Simulation summary

* the reaction COH* → CO* + H* on Si-terminated Mo5Si3(110): rev-vdW-DF2 transition-state O–H bond length for the bond being broken 1.36 Å, magnitude of the TS imaginary frequency with the slab atoms held fixed 1538 cm^-1, total net Bader charge of the adsorbed species in the TS geometry -0.67 e, ZPE correction to the forward barrier -0.19 eV